AsO(C2O4)(OH)²⁻ (aq) (distorted seesaw, singlet, ligand bound by 2 carboxyl O; ligand, in any protonation state: oxalate) was studied in ωB97M-V/SMD//B3LYP-D4 with no outer waters, where its minimum Wiberg bond order between As and a carboxyl O of the ligand equals 0.09, its highest WBI among the bonds from As to the ligand's carboxyl O atoms equals 0.43, its Wiberg bond index (WBI) of the As–oxo bond equals 1.22 and its As-OH bond order (Wiberg) equals 0.71.